formula; symmetry; case; functional; remark; result
PtPdSi2(100) slab; No. 31; d_slab = 5.4 Å; DFT (PBE); -; DOS within ~0.4 eV of EF 0.437 states/eV per atom
ScRuP; No. 189; neutral phosphorus antisite on the ruthenium site (P_Ru), 27-atom supercell; DFT (PBEsol); -; DOS within ~0.4 eV of EF 0.381 states/eV per atom
Ba4BiSb; No. 107; -; DFT (PBEsol); -; DOS within ~0.4 eV of EF 0.638 states/eV per atom
Li2Mg(100) slab; No. 63; d_slab = 4.9 Å; DFT (PBE); -; DOS within ~0.4 eV of EF 0.569 states/eV per atom
MgCu2-type CaAl2; -; -; DFT (PBEsol); -; DOS within ~0.4 eV of EF 0.518 states/eV per atom
TaNbC2; P-6m2; Pb substituting for Ta (site 1 of 2), 1 in 9; DFT (PBE); -; DOS within ~0.4 eV of EF 0.407 states/eV per atom
CuSrH3; No. 221; substitutional cadmium on the copper site (Cd_Cu), 1 in every 8 substituted; DFT-LDA; -; DOS within ~0.4 eV of EF 0.063 states/eV per atom
In4P3N; No. 215; neutral missing nitrogen atom (v_N), 32-atom supercell; DFT (PBEsol); -; DOS within ~0.4 eV of EF 0.123 states/eV per atom
Hf2ZrSTe5; No. 8; -; r²SCAN+D3(BJ); -; DOS within ~0.4 eV of EF 0.201 states/eV per atom
RbKSr6; P-6m2; -; DFT (r2SCAN); -; DOS within ~0.4 eV of EF 1.134 states/eV per atom
Ag2ZnSnO4; No. 164; -; DFT (PBE); doubtful: the average over energy may be far from the value at the Fermi level itself, and can even change the other way; DOS within ~0.4 eV of EF 0.392 states/eV per atom
ordered Hf0.5Ti0.5B; No. 11; neutral native boron interstitial (B_i), 32-atom supercell; DFT (PBE); -; DOS within ~0.4 eV of EF 0.471 states/eV per atom
Zr2Fe; I4/mcm; neutral Fe interstitial, 24-atom cell; DFT-LDA; -; DOS within ~0.4 eV of EF 1.032 states/eV per atom
Nb2W3; No. 139; neutral missing tungsten atom (v_W) (next to 4 Nb and 4 W), 25-atom supercell; DFT (PBEsol); -; DOS within ~0.4 eV of EF 0.669 states/eV per atom
AgCdSb; F-43m; S substituting for Sb, 1 in 8; DFT (PBE); -; DOS within ~0.4 eV of EF 0.334 states/eV per atom
Gd2ThFe9; No. 160; -; DFT (PBEsol); -; "DOS within ~0.4 eV of EF 1.187 states/eV per atom; spin polarization near the Fermi level -25.20 %; largest single-site spin moment (m_max) 6.807 Bohr magnetons; enthalpy of mixing ΔH_mix from the R-3m end members ThFe3 and GdFe3 -5.604 meV atom⁻¹"